DFT results

* interstitial N at the Al₃Sc(111)/Ru(0001) coincidence interface, one solute per 0.87 nm² of interface, lattice-matched at 3:13 surface cells with a 16.1° twist, mismatch strain of 2.7% and 2.7% taken up by Ru: r²SCAN (remark: not checked against measurements; an idealized interface, with no sites tried inside the Ru; the conductor would break within itself first) free-surface segregation energy (interstitial, bulk Al₃Sc reference, solute on the Al₃Sc fracture face, negative = binding) -0.67 eV
* amorphous Si₃₆F₈O₆₈ representing fluorosilicate glass (SiOF) with 7 at.% F, one Cl2 molecule: transition-state theory on r²SCAN+rVV10 (remark: not checked against measurements; the glass is a bond-switching model; uncertain by an order of magnitude or more; a real film may be far more permeable) dilute-gas permeability at 200 °C (log10 of the value in mol/(m s Pa), median of 5 cells) -26.4, dilute-gas permeability at 400 °C (log10 of the value in mol/(m s Pa), median of 5 cells) -23.3, dilute-gas permeability at 900 °C (log10 of the value in mol/(m s Pa), median of 5 cells) -20.0